Computed values

Within HSE06+D3, Al2CsSbTe2 (P42/mmc, #131) is found to have a mean atomic volume of 32 Å³/atom.

The (112) surface plane of NiMoO4 (nickel(II) molybdate) (Cmcm, #63) was studied in r²SCAN+U+rVV10, where its semilocal IP equals 8.22 eV and its E_vac − E_CBM (semilocal DFT) equals 4.63 eV.